| compound | case | theory | remark | result |
|---|---|---|---|---|
| one Ga atom on free-standing monolayer 1H-WS2 with two neighbouring S vacancies in the upper face | at the transition state for passing through | r²SCAN+rVV10 | - | z coordinate relative to the sheet's mid-plane 0.15 Å; Bader charge of Ga 0.25 e; Hirshfeld moment on Ga 0.03 μ_B; N↑ − N↓ 1 μ_B; shortest Ga-S distance 2.36 Å; shortest Ga-W distance 2.40 Å |
| Re adatom on a free-standing 1H-WS₂ monolayer with a nearest-neighbour S divacancy in the top layer | activated state for permeation through the membrane | r²SCAN+rVV10 | - | z coordinate relative to the sheet's mid-plane 0.55 Å; Bader charge of Re 0.00 e; Hirshfeld moment on Re 0.80 μ_B; N↑ − N↓ 1 μ_B; shortest Re-W distance 2.32 Å; shortest Re-S distance 2.33 Å |
| one B atom on free-standing monolayer h-BN with a 21.8° tilt boundary of pentagons and heptagons, with B-B bonds | the relaxed defect's two sides differ, and one is called the upper, where it lands from below | r²SCAN+rVV10 | bonds of the sheet break open | signed height above the sheet's mid-plane -0.90 Å; Bader charge on B 0.59 e; magnetic moment in the PAW sphere of B 0.34 μ_B; nearest-neighbor distance from guest B to sheet N 1.40 Å; shortest distance from the guest B to the sheet's B 1.61 Å; displacement of the most displaced sheet atom 0.82 Å |
| Bi adatom on free-standing O-doped 1H-MoTe₂ monolayer (one upper-face Te replaced by O) | adsorbed from above | r²SCAN+rVV10 | this method missed its lab check | z coordinate relative to the sheet's mid-plane 4.06 Å |